Relaxed structures from a DFT study of interstitial O near the interface of SiO2 on Si(111)

They can include metastable forms and reference structures, such as a clean host or a free molecule. Learned potentials proposed many of the starting structures, and made any amorphous part.

A periodic cell (H6O86Si182), relaxed in r2SCAN:
274
Lattice="11.5491 0 0 0 13.3358 0 -0.2515 0.7446 30.4363" pbc="T T T"
Si 7.626 0.177 0.649
Si 11.519 0.269 0.602
Si 9.485 3.618 0.562
Si 1.945 3.413 0.655
Si 0.037 6.867 0.716
Si 3.758 6.898 0.726
Si 1.875 10.228 0.707
Si 9.608 10.241 0.664
Si 5.632 10.286 0.715
Si 5.674 3.56 0.789
Si 7.622 6.826 0.841
Si 3.919 0.238 0.947
Si 7.631 2.427 1.418
Si 11.445 2.487 1.365
Si 7.618 9.134 1.353
Si 1.888 12.472 1.415
Si 9.6 12.469 1.413
Si 1.904 5.672 1.458
Si 9.613 5.787 1.487
Si 3.769 9.112 1.526
Si 11.507 9.103 1.477
Si 5.664 5.778 1.562
Si 5.798 12.423 1.65
Si 3.804 2.449 1.676
Si 7.65 2.444 3.798
Si 11.481 2.468 3.764
Si 1.883 5.741 3.828
Si 9.597 5.779 3.841
Si 7.64 9.129 3.757
Si 11.494 9.115 3.83
Si 1.873 12.467 3.796
Si 9.584 12.465 3.789
Si 5.694 5.792 3.897
Si 3.79 9.12 3.869
Si 3.796 2.459 3.984
Si 5.755 12.444 3.964
Si 1.833 1.34 4.628
Si 9.574 1.346 4.593
Si 7.649 4.674 4.599
Si 11.501 4.661 4.628
Si 1.863 7.982 4.604
Si 5.729 8.028 4.628
Si 9.554 8.015 4.599
Si 3.779 11.35 4.645
Si 7.69 11.322 4.637
Si 11.499 11.349 4.596
Si 5.744 1.346 4.677
Si 3.788 4.685 4.707
Si 1.845 1.341 6.995
Si 5.734 1.349 7.02
Si 9.571 1.349 6.96
Si -0.05 4.675 6.982
Si 3.792 4.688 7.039
Si 7.652 4.687 6.961
Si 1.867 8.002 6.962
Si 5.729 8.029 6.986
Si 9.563 8.019 6.972
Si 7.672 11.334 6.991
Si -0.058 11.352 6.961
Si 3.783 11.353 7.002
Si 9.566 3.571 7.749
Si 3.786 0.244 7.785
Si 7.657 0.224 7.767
Si 11.472 0.227 7.782
Si 1.86 3.565 7.785
Si 5.735 3.579 7.772
Si -0.057 6.904 7.757
Si 3.795 6.918 7.774
Si 7.641 6.907 7.776
Si 1.851 10.225 7.753
Si 9.585 10.234 7.788
Si 5.724 10.251 7.771
Si 1.864 3.576 10.135
Si 5.742 3.584 10.117
Si 9.566 3.584 10.101
Si -0.046 6.915 10.12
Si 3.795 6.915 10.123
Si 7.639 6.918 10.144
Si 1.844 10.227 10.109
Si 5.721 10.254 10.131
Si -0.083 13.568 10.144
Si 7.646 13.565 10.121
Si 3.788 0.25 10.154
Si 9.578 10.248 10.15
Si -0.077 2.468 10.895
Si 3.81 2.499 10.899
Si 7.658 2.451 10.892
Si 1.876 5.799 10.92
Si 5.705 5.794 10.922
Si 9.578 5.81 10.89
Si 3.78 9.142 10.882
Si 7.648 9.15 10.927
Si 1.849 12.445 10.89
Si 5.721 12.47 10.937
Si -0.069 9.121 10.957
Si 9.54 12.465 10.968
Si -0.073 2.477 13.241
Si 3.823 2.532 13.247
Si 7.671 2.453 13.241
Si 9.595 5.821 13.239
Si 3.772 9.147 13.224
Si 1.838 12.435 13.237
Si 1.888 5.806 13.286
Si 5.698 5.789 13.284
Si -0.085 9.122 13.333
Si 7.65 9.162 13.29
Si 5.718 12.478 13.307
Si 9.512 12.48 13.345
Si 1.892 1.361 13.86
Si 7.675 4.687 13.944
Si 5.723 1.395 14.03
Si -0.045 4.694 14.041
Si 5.703 8.04 13.96
Si 3.775 11.352 14.033
Si 9.578 1.382 14.128
Si 1.878 8.027 14.066
Si 9.522 8.004 14.135
Si -0.113 11.363 14.078
Si 3.778 4.719 14.199
Si 7.6 11.349 14.207
Si 1.927 1.344 16.146
Si 7.702 4.66 16.258
Si 5.695 8.05 16.276
Si 5.715 1.416 16.374
Si -0.014 4.713 16.393
Si 1.887 8.041 16.422
Si 3.743 11.348 16.381
Si 11.375 11.363 16.438
Si 9.602 1.415 16.523
Si 9.486 7.946 16.527
Si 7.558 11.336 16.638
Si 3.776 4.735 16.65
Si 3.8 13.587 17.049
Si 1.769 10.282 17.108
Si 0.058 13.624 17.082
Si 1.817 3.45 17.174
Si 5.808 3.646 17.168
Si 7.458 6.799 17.152
Si -0.034 6.932 17.186
Si 7.606 13.655 17.19
Si 9.619 3.685 17.265
Si 3.856 7.058 17.326
Si 5.559 10.165 17.289
Si 9.499 10.155 17.328
H 3.754 13.62 18.53
O 0.503 0.462 18.671
O 6.929 6.488 18.708
O 1.645 10.331 18.741
O 7.413 0.568 18.813
O 1.525 2.991 18.751
O 6.159 3.885 18.774
O 9.731 3.923 18.907
O 4.131 7.463 18.928
O 5.234 9.871 18.904
O 9.574 9.906 18.975
Si 0.162 6.846 19.518
Si 1.167 1.636 19.571
Si 6.566 5.197 19.648
H 1.203 5.866 19.901
Si 4.525 8.751 19.87
O 8.013 11.681 20.008
O 10.245 6.302 20.057
O 0.587 8.313 20.128
Si 9.517 4.849 20.235
Si 1.602 9.59 20.168
Si 8.015 13.283 20.162
O 2.491 1.063 20.296
O 9.503 0.506 20.399
Si 8.913 10.39 20.372
O 7.922 4.931 20.485
O 3.127 9.212 20.542
O 5.296 5.431 20.634
O 0.098 1.948 20.737
O 7.971 9.288 21.075
O 5.519 8.526 21.151
O 1.106 10.683 21.24
O 10.044 10.766 21.442
O 7.143 13.686 21.424
Si 10.618 0.941 21.475
O 4.734 1.359 21.533
O 10.127 4.205 21.567
Si 3.14 1.447 21.716
Si -0.127 11.333 22.039
O -0.161 12.946 21.964
O 2.709 2.957 22.132
Si 6.686 9.22 22.061
Si 5.166 5.578 22.24
Si 6.003 0.875 22.393
O 6.607 6.174 22.646
O 1.342 6.807 22.576
O 6.264 10.693 22.598
O 10.013 1.828 22.697
O 3.908 6.5 22.716
Si 10.438 3.393 22.914
O 2.627 13.775 22.886
O 5.096 4.157 23.008
H 0.547 7.188 22.955
O 6.612 2.067 23.278
O 0.436 3.469 23.269
O 5.55 13.047 23.391
Si 2.005 3.413 23.526
O 7.065 8.475 23.471
Si 2.534 6.371 23.588
O -0.003 10.884 23.573
Si 6.008 11.602 23.911
Si 6.994 6.948 23.996
Si 5.986 3.319 24.057
O 2.482 4.836 24.062
O 9.723 4.076 24.182
Si 2.251 0.736 24.446
O 8.401 6.389 24.602
O 2.371 2.327 24.663
O 7.21 4.119 24.701
O 0.716 13.672 24.709
O 4.791 11.076 24.828
H 9.829 13.055 24.78
O 7.317 11.746 24.868
Si 8.607 4.825 25.046
O 5.77 6.644 25.038
O 2.353 7.194 24.981
Si 0.691 10.625 24.997
O 2.273 10.908 24.995
O 5.034 2.873 25.281
O 0.55 9.062 25.325
O 3.271 13.273 25.412
Si 3.525 11.687 25.629
Si 11.037 13.101 25.599
Si 1.457 7.963 26.084
O -0.023 11.611 26.065
Si 7.517 11.981 26.461
O 8.943 4.726 26.624
Si 5.726 6.274 26.621
Si 5.06 3.273 26.846
O 7.465 13.549 26.846
O 10.745 0.71 26.876
O 0.339 7.132 26.941
O 8.93 11.318 26.902
O 5.826 4.701 26.983
O 7.022 7.05 27.148
O 2.468 8.596 27.184
O 3.755 11.447 27.216
O 4.352 6.784 27.271
O 6.357 11.242 27.277
O 1.33 2.116 27.47
O 3.589 3.458 27.466
O 5.76 2.08 27.666
O 8.27 2.495 27.807
O 10.631 9.375 27.782
Si -0.173 1.755 27.921
O 10.702 3.218 27.882
Si 9.204 3.788 27.916
Si 7.166 1.352 27.955
Si 3.753 8.074 28.02
O 4.886 9.217 28.044
Si 5.014 10.827 28.031
O 9.462 7.055 28.073
Si 10.904 7.785 28.059
Si 9.312 10.279 28.08
O 8.07 9.245 28.25
Si 7.965 7.634 28.285
Si 2.497 2.739 28.384
O 2.914 1.255 28.995
O 7.228 0.738 29.448
O 11.268 1.083 29.388
O 9.011 4.512 29.355
O 1.958 3.814 29.48
O 0.01 7.596 29.517
O 3.361 7.665 29.521
O 9.487 11.104 29.454
O 5.096 11.331 29.554
H 5.306 4.326 29.739
O 7.277 7.219 29.67
H 1.645 10.923 29.652
O 4.141 1.1 29.771

A periodic cell (H6O86Si182), relaxed in r2SCAN:
274
Lattice="11.5491 0 0 0 13.3358 0 -0.2515 0.7446 30.4363" pbc="T T T"
Si 9.52 3.616 0.547
Si 7.564 0.196 0.662
Si 11.288 0.228 0.708
Si 3.751 0.417 0.74
Si 1.915 3.439 0.72
Si 0.001 6.899 0.728
Si 3.72 6.903 0.721
Si 1.822 10.265 0.68
Si 5.582 10.341 0.672
Si 9.574 10.268 0.681
Si 5.646 3.596 0.829
Si 7.577 6.839 0.814
Si 7.566 9.159 1.311
Si 1.791 12.532 1.334
Si 7.62 2.459 1.39
Si 11.421 2.474 1.405
Si 1.857 5.703 1.482
Si 9.575 5.802 1.461
Si 3.725 9.14 1.477
Si 11.471 9.133 1.488
Si 5.618 12.526 1.502
Si 5.63 5.811 1.58
Si 9.446 12.44 1.567
Si 3.78 2.504 1.752
Si 7.59 9.15 3.726
Si 1.81 12.498 3.741
Si 7.618 2.466 3.782
Si 11.44 2.477 3.793
Si 1.842 5.764 3.844
Si 9.556 5.797 3.821
Si 3.747 9.143 3.831
Si 11.453 9.135 3.836
Si 5.659 5.817 3.909
Si 5.653 12.494 3.854
Si 9.494 12.462 3.893
Si 3.757 2.484 4.039
Si 1.791 1.348 4.638
Si 9.524 1.366 4.616
Si 7.615 4.692 4.594
Si 11.456 4.68 4.631
Si 1.827 8.008 4.601
Si 9.506 8.035 4.581
Si 5.684 8.056 4.616
Si 7.566 11.341 4.619
Si 3.714 11.377 4.601
Si 11.456 11.368 4.598
Si 5.711 1.363 4.667
Si 3.75 4.715 4.723
Si 1.807 1.347 7
Si 5.704 1.356 7.011
Si 9.53 1.366 6.976
Si 3.758 4.706 7.049
Si 7.618 4.7 6.956
Si 11.461 4.691 6.983
Si 1.835 8.019 6.957
Si 5.689 8.048 6.976
Si 9.522 8.032 6.956
Si 7.594 11.346 6.976
Si 3.737 11.37 6.971
Si 11.456 11.365 6.96
Si 11.455 6.922 7.747
Si 1.815 10.24 7.749
Si 7.618 0.231 7.77
Si 11.433 0.237 7.786
Si 3.754 0.253 7.776
Si 1.824 3.576 7.781
Si 5.704 3.588 7.764
Si 9.529 3.588 7.757
Si 3.761 6.936 7.774
Si 7.602 6.922 7.765
Si 5.665 10.262 7.773
Si 9.531 10.252 7.758
Si 3.762 0.254 10.145
Si 1.835 3.581 10.13
Si 5.718 3.587 10.108
Si 9.538 3.593 10.106
Si -0.075 6.924 10.11
Si 3.769 6.924 10.121
Si 7.61 6.925 10.134
Si 1.817 10.233 10.105
Si 5.683 10.26 10.131
Si 9.541 10.256 10.128
Si 7.617 13.569 10.122
Si 11.437 13.571 10.145
Si 3.786 2.503 10.889
Si 7.632 2.455 10.891
Si 11.445 2.472 10.892
Si 1.849 5.806 10.909
Si 5.68 5.798 10.914
Si 9.55 5.821 10.887
Si 3.75 9.146 10.887
Si 11.447 9.13 10.943
Si 7.616 9.156 10.917
Si 1.824 12.449 10.885
Si 5.691 12.475 10.935
Si 9.512 12.466 10.964
Si -0.092 2.474 13.236
Si 3.809 2.53 13.238
Si 7.655 2.451 13.24
Si 9.575 5.824 13.235
Si 3.754 9.143 13.226
Si 1.824 12.433 13.231
Si 1.87 5.805 13.274
Si 5.681 5.786 13.275
Si -0.106 9.121 13.323
Si 7.63 9.16 13.283
Si 5.697 12.477 13.303
Si 9.495 12.474 13.34
Si 1.877 1.359 13.846
Si 7.658 4.686 13.941
Si 5.708 1.393 14.029
Si -0.062 4.693 14.027
Si 5.687 8.034 13.957
Si 3.76 11.348 14.032
Si 9.562 1.374 14.126
Si 1.858 8.023 14.058
Si 9.503 8.005 14.137
Si 11.424 11.36 14.069
Si 3.761 4.717 14.187
Si 7.579 11.347 14.197
Si 1.923 1.336 16.129
Si 7.696 4.651 16.256
Si 5.69 8.032 16.275
Si 5.711 1.404 16.374
Si -0.02 4.705 16.375
Si 1.881 8.027 16.413
Si 3.739 11.334 16.38
Si 11.376 11.353 16.427
Si 9.597 1.396 16.523
Si 9.474 7.944 16.535
Si 3.77 4.723 16.637
Si 7.541 11.328 16.625
Si 3.793 13.575 17.037
Si 1.767 10.266 17.104
Si 0.063 13.611 17.07
Si 1.812 3.442 17.157
Si 5.801 3.634 17.163
Si 9.619 3.668 17.245
Si 7.451 6.783 17.166
Si -0.042 6.922 17.174
Si 7.598 13.639 17.199
Si 3.85 7.039 17.319
Si 5.553 10.143 17.291
Si 9.49 10.166 17.31
H 3.744 13.609 18.517
O 1.524 2.982 18.734
O 6.925 6.462 18.723
O 1.667 10.302 18.739
O 0.54 13.773 18.652
O 7.407 0.532 18.825
O 6.149 3.864 18.771
O 9.75 3.897 18.885
O 4.135 7.424 18.925
O 5.244 9.834 18.906
O 9.566 9.978 18.961
Si 0.165 6.823 19.502
Si 1.196 1.618 19.55
Si 6.575 5.161 19.657
H 1.204 5.839 19.884
Si 4.542 8.706 19.872
O 10.248 6.28 20.04
O 0.598 8.286 20.116
O 7.953 11.674 20.114
Si 9.538 4.818 20.215
Si 1.621 9.555 20.162
Si 8.022 13.283 20.186
O 2.535 1.069 20.266
O 9.548 13.768 20.347
Si 8.902 10.391 20.375
O 7.944 4.882 20.471
O 3.146 9.175 20.546
O 0.125 1.905 20.72
O 5.324 5.374 20.674
O 8.001 9.223 21.026
O 5.547 8.46 21.143
O 1.117 10.646 21.233
Si 10.64 0.89 21.439
O 10.046 10.741 21.441
O 4.773 1.355 21.534
O 10.182 4.172 21.53
O 7.23 13.827 21.454
Si 3.175 1.446 21.692
Si 6.741 9.133 22.039
Si -0.117 11.295 22.027
O -0.138 12.909 21.962
O 2.762 2.962 22.102
Si 5.223 5.516 22.283
Si 6.018 0.854 22.419
O 10.006 1.784 22.641
O 1.437 6.875 22.569
O 6.334 10.595 22.601
O 6.687 6.08 22.662
O 3.983 6.457 22.768
O 2.628 13.776 22.85
Si 10.475 3.334 22.866
H 0.649 7.277 22.939
O 5.152 4.106 23.072
O 0.471 3.353 23.233
O 5.555 12.926 23.278
O 7.169 8.388 23.434
O 6.525 1.954 23.47
Si 2.039 3.381 23.498
Si 2.58 6.36 23.599
O 0.003 10.837 23.558
Si 6.047 11.53 23.882
O 2.451 4.821 24.03
Si 7.083 6.876 23.996
O 9.776 4.025 24.13
Si 6.005 3.293 24.174
Si 2.299 0.719 24.426
O 2.448 2.31 24.637
O 8.469 6.31 24.644
H 9.894 13.019 24.742
O 7.299 4.024 24.775
O 4.83 11 24.797
O 0.773 13.665 24.752
O 2.302 10.872 24.931
O 7.335 11.742 24.859
O 5.843 6.607 25.027
O 2.385 7.142 25.015
Si 0.723 10.576 24.966
Si 8.705 4.744 25.067
O 0.586 9.016 25.303
O 3.346 13.227 25.335
O 5.043 3.02 25.442
Si 3.559 11.639 25.569
Si 11.081 13.047 25.592
O 0.018 11.554 26.045
Si 1.478 7.929 26.096
Si 7.524 11.962 26.457
O 9.179 4.617 26.613
Si 5.821 6.359 26.63
O 8.938 11.312 26.917
O 7.455 13.528 26.852
O 10.735 13.928 26.898
Si 5.232 3.421 26.993
O 0.342 7.134 26.964
O 6.054 4.821 27.078
O 7.054 7.272 27.09
O 4.413 6.808 27.249
O 2.486 8.576 27.189
O 6.363 11.192 27.247
O 3.76 11.413 27.161
O 2.016 1.951 27.525
O 3.829 3.66 27.737
O 5.96 2.205 27.751
O 8.515 2.379 27.794
O 10.647 9.401 27.802
O 10.957 3.033 27.901
Si 9.458 3.676 27.902
Si 7.303 1.349 27.972
Si 3.766 8.054 28.033
Si 5.01 10.823 28.009
O 9.458 7.087 28.08
Si 10.908 7.806 28.072
O 4.872 9.22 28.118
Si 9.35 10.327 28.132
Si 11.223 1.452 28.154
Si 7.978 7.7 28.311
O 8.116 9.305 28.408
O 1.256 1.123 28.487
Si 2.857 2.793 28.678
O 9.224 4.431 29.318
O 7.301 0.723 29.458
O 10.587 0.923 29.539
O 0.006 7.617 29.533
O 3.352 7.594 29.514
O 9.546 11.189 29.482
O 5.07 11.407 29.504
O 3.62 1.697 29.605
O 1.948 3.817 29.554
O 7.242 7.193 29.642
H 1.569 10.922 29.625
H 5.244 4.381 29.786

A periodic cell (H6O86Si182), relaxed in r2SCAN:
274
Lattice="11.5491 0 0 0 13.3358 0 -0.2515 0.7446 30.4363" pbc="T T T"
Si 11.148 0.446 0.479
Si 9.543 3.655 0.509
O 1.002 12.987 0.451
Si 7.639 0.206 0.604
Si 9.626 10.241 0.639
Si 1.971 3.426 0.721
Si 0.052 6.884 0.707
Si 3.806 6.88 0.73
Si 1.994 10.122 0.734
Si 5.656 10.307 0.686
Si 3.905 0.354 0.766
Si 5.695 3.569 0.787
Si 7.633 6.856 0.831
Si 7.636 9.154 1.349
Si 7.675 2.455 1.362
Si 11.437 2.557 1.419
Si 2.139 12.331 1.432
Si 1.922 5.695 1.463
Si 9.621 5.813 1.453
Si -0.007 9.12 1.46
Si 5.763 12.499 1.485
Si 9.516 12.452 1.45
Si 5.701 5.773 1.562
Si 3.868 9.056 1.562
Si 3.842 2.469 1.725
Si 7.644 9.142 3.75
Si 7.669 2.461 3.758
Si 11.485 2.48 3.793
Si 1.893 5.755 3.829
Si 9.604 5.786 3.813
Si 11.503 9.123 3.814
Si 1.879 12.466 3.789
Si 5.727 12.484 3.841
Si 9.569 12.471 3.804
Si 5.705 5.798 3.895
Si 3.814 9.123 3.89
Si 3.815 2.465 4.016
Si 1.844 1.341 4.625
Si 9.571 1.357 4.591
Si 7.662 4.681 4.584
Si 11.507 4.679 4.629
Si 1.871 7.995 4.601
Si 5.748 8.03 4.638
Si 9.562 8.022 4.579
Si 7.65 11.348 4.594
Si 3.795 11.366 4.625
Si 11.497 11.354 4.583
Si 5.768 1.353 4.654
Si 3.796 4.697 4.708
Si 7.66 4.691 6.947
Si 11.49 11.357 6.946
Si 1.849 1.344 6.988
Si 5.748 1.349 7
Si 9.57 1.354 6.956
Si -0.047 4.689 6.98
Si 3.798 4.696 7.036
Si 1.872 8.011 6.956
Si 5.74 8.031 6.99
Si 9.567 8.024 6.954
Si 7.652 11.348 6.958
Si 3.796 11.363 6.985
Si 9.57 3.578 7.743
Si 1.856 10.236 7.736
Si 7.66 0.227 7.763
Si 11.473 0.231 7.77
Si 3.795 0.252 7.771
Si 1.863 3.571 7.774
Si 5.743 3.581 7.755
Si -0.054 6.916 7.752
Si 3.8 6.925 7.768
Si 7.651 6.909 7.769
Si 9.574 10.244 7.756
Si 5.725 10.255 7.767
Si 3.792 0.254 10.141
Si 1.864 3.579 10.123
Si 5.746 3.584 10.101
Si 9.568 3.587 10.094
Si -0.046 6.921 10.112
Si 3.796 6.919 10.116
Si 7.644 6.918 10.135
Si 1.846 10.232 10.093
Si 5.721 10.257 10.124
Si 9.571 10.253 10.125
Si -0.083 13.569 10.132
Si 7.647 13.566 10.114
Si -0.076 2.469 10.883
Si 3.812 2.502 10.885
Si 7.66 2.453 10.883
Si 1.876 5.802 10.908
Si 5.707 5.795 10.908
Si 9.58 5.813 10.884
Si -0.073 9.13 10.939
Si 3.78 9.145 10.873
Si 7.648 9.15 10.915
Si 1.85 12.448 10.877
Si 5.72 12.472 10.928
Si 9.54 12.465 10.955
Si -0.073 2.475 13.228
Si 3.823 2.532 13.233
Si 7.671 2.453 13.232
Si 9.592 5.821 13.232
Si 3.77 9.146 13.215
Si 1.836 12.436 13.224
Si 1.885 5.805 13.272
Si 5.696 5.788 13.269
Si -0.09 9.124 13.319
Si 7.648 9.159 13.279
Si 5.715 12.477 13.296
Si 9.51 12.477 13.332
Si 1.892 1.361 13.846
Si 7.671 4.687 13.932
Si 5.701 8.037 13.949
Si 5.721 1.394 14.017
Si -0.047 4.692 14.027
Si 3.772 11.352 14.02
Si 9.579 1.378 14.117
Si 1.873 8.025 14.05
Si 9.519 8.004 14.13
Si -0.115 11.363 14.067
Si 3.776 4.718 14.185
Si 7.596 11.347 14.192
Si 1.927 1.341 16.132
Si 7.692 4.656 16.246
Si 5.69 8.041 16.267
Si 5.713 1.409 16.36
Si -0.021 4.709 16.377
Si 1.88 8.034 16.406
Si 3.735 11.343 16.367
Si 11.368 11.36 16.427
Si 9.604 1.406 16.512
Si 9.477 7.941 16.527
Si 3.771 4.73 16.635
Si 7.548 11.33 16.62
Si 3.797 13.581 17.036
Si 1.76 10.274 17.091
Si 0.064 13.619 17.074
Si 1.81 3.449 17.158
Si 5.8 3.636 17.157
Si 9.61 3.679 17.241
Si 7.445 6.788 17.157
Si -0.04 6.925 17.174
Si 7.604 13.646 17.172
Si 3.848 7.05 17.31
Si 5.549 10.157 17.275
Si 9.487 10.154 17.319
H 3.753 13.614 18.516
O 1.516 2.996 18.737
O 6.907 6.468 18.71
O 1.633 10.317 18.723
O 0.531 13.79 18.658
O 7.41 0.552 18.795
O 6.15 3.866 18.765
O 9.711 3.918 18.881
O 4.122 7.449 18.915
O 5.22 9.862 18.888
O 9.547 9.925 18.968
Si 0.143 6.837 19.508
Si 1.181 1.637 19.559
Si 6.549 5.173 19.65
H 1.177 5.854 19.907
Si 4.511 8.741 19.854
O 10.219 6.299 20.031
O 7.974 11.679 20.043
O 0.57 8.304 20.116
Si 1.587 9.577 20.15
Si 9.503 4.84 20.211
Si 8.012 13.285 20.152
O 2.521 1.096 20.282
Si 8.888 10.388 20.373
O 9.518 13.809 20.357
O 7.909 4.912 20.483
O 3.112 9.198 20.524
O 5.278 5.38 20.644
O 0.108 1.927 20.726
O 5.5 8.52 21.137
O 7.957 9.269 21.069
O 1.093 10.675 21.217
Si 10.618 0.919 21.446
O 10.028 10.754 21.437
O 7.163 13.76 21.405
O 4.749 1.425 21.55
O 10.145 4.185 21.521
Si 3.15 1.478 21.712
Si 6.666 9.214 22.047
Si -0.137 11.315 22.024
O -0.166 12.928 21.953
O 2.673 2.968 22.15
Si 5.135 5.539 22.25
Si 6.021 0.913 22.391
O 6.566 6.159 22.65
O 1.312 6.807 22.611
O 6.266 10.698 22.57
O 9.991 1.808 22.655
O 3.872 6.46 22.71
Si 10.402 3.374 22.879
O 2.649 13.781 22.863
H 0.531 7.205 23.001
O 5.07 4.136 23.054
O 6.633 2.08 23.311
O 0.386 3.46 23.293
O 5.563 13.055 23.352
Si 1.956 3.402 23.545
O 7.011 8.472 23.465
Si 2.511 6.352 23.606
O -0.003 10.852 23.552
Si 6.017 11.612 23.88
Si 6.946 6.946 23.993
Si 5.963 3.302 24.107
O 9.622 4.056 24.103
O 2.437 4.82 24.089
Si 2.246 0.713 24.418
O 8.366 6.398 24.571
O 2.311 2.303 24.677
O 0.722 13.605 24.655
O 7.15 4.134 24.788
O 4.805 11.081 24.799
O 7.325 11.759 24.838
H 9.838 13.036 24.805
Si 8.577 4.839 25.021
O 2.374 7.176 25.003
Si 0.705 10.589 24.968
O 2.288 10.879 24.957
O 5.736 6.638 25.051
O 5.001 2.789 25.3
O 0.561 9.027 25.297
O 3.269 13.259 25.387
Si 3.528 11.674 25.596
Si 11.067 13.055 25.592
O -0.003 11.561 26.048
Si 1.463 7.947 26.091
Si 7.541 12.006 26.428
O 9.003 4.789 26.575
Si 5.669 6.225 26.626
O 7.55 13.579 26.794
Si 4.991 3.174 26.874
O 0.338 7.12 26.941
O 8.937 11.309 26.869
O 10.856 13.986 26.882
O 5.648 4.654 26.992
O 7.01 6.916 27.172
O 2.454 8.608 27.193
O 3.756 11.446 27.185
O 4.322 6.792 27.279
O 6.363 11.313 27.263
O 3.511 3.155 27.504
O 10.871 3.246 27.535
O 5.841 2.073 27.688
O 8.375 2.539 27.699
Si 9.369 3.796 27.797
O 10.618 9.36 27.766
Si 7.284 1.391 27.904
Si -0.218 1.747 27.95
Si 3.757 8.101 28.012
O 4.912 9.225 27.969
Si 9.287 10.252 28.039
Si 5.026 10.835 27.99
O 1.385 1.715 28.066
O 9.46 7.044 28.088
Si 10.9 7.775 28.056
O 8.038 9.213 28.135
Si 7.949 7.602 28.255
Si 2.613 2.552 28.699
O 10.551 1.41 29.335
O 9.261 4.449 29.283
O 7.349 0.776 29.397
O 9.437 11.062 29.427
O 0.023 7.603 29.508
O 3.398 7.728 29.531
O 5.077 11.31 29.524
O 3.488 1.517 29.603
O 2.006 3.801 29.563
H 5.277 4.34 29.741
O 7.272 7.251 29.663
H 1.776 10.868 29.677
